Calculated properties

With r2SCAN+rVV10, we obtain for Pa2Rb2Te6U (#12) a Bader volume averaged over Rb sites of 30.5 Å^3, a Bader volume averaged over Pa sites of 24.0 Å^3, a Bader volume averaged over U sites of 24.3 Å^3 and a Bader volume averaged over Te sites of 48.8 Å^3.
With DFT (r2SCAN), we obtain for Au8Ca3Sn (#160) a principal EFG component Vzz at the Sn site of 1.15 ×10²¹ V/m² and a quadrupole asymmetry parameter for tin of 0.00.
Calculations on ClInO4Sb2 (#123) with DFT (r2SCAN) yield a 5s orbital population per In atom (occupied states) of 0.6, a mean energy of the filled indium 5s states measured from the valence band edge of -6.23 eV, a 5p orbital population per In atom (occupied states) of 0.7, a mean energy of the filled indium 5p states measured from the valence band edge of -4.65 eV, a 5s orbital population per Sb atom (occupied states) of 1.6 and a mean energy of the filled antimony 5s states measured from the valence band edge of -6.76 eV.
With DFT (r2SCAN), we obtain for Ge2Pt2Th (#129) an imaginary part of the interband dielectric function at 3 eV of 12 and an imaginary part of the interband dielectric function at 5 eV of 9.9.
With DFT (r2SCAN), we obtain for MgNiY (#51) a mean atomic volume of 20 Å3/atom.
Calculations on CsGaO4Si (#173) with DFT (r2SCAN) yield a shear modulus G of 38.0 GPa, a tensile modulus of 96.7 GPa, a Poisson's ratio of 0.27, a mass per unit volume of 4.23 g/cm^3, an inverse volume compressibility of 69.4 GPa and a universal anisotropy factor AU of 0.45.
With DFT (r2SCAN), we obtain for Mn4InSnC2 (P-6m2) a second-order elastic constant C11 of 236 GPa, a second-order elastic constant C12 of 69.7 GPa, a second-order elastic constant C13 of 48.8 GPa, a second-order elastic constant C33 of 195 GPa and a second-order elastic constant C44 of 38.9 GPa.
With DFT (r2SCAN), we obtain for ordered Zr0.75Ti0.25Zn2 (#160) a volume dependence of the magnetic moment, ∂ln m/∂ln V of 0.53 and an inverse volume compressibility of 114 GPa.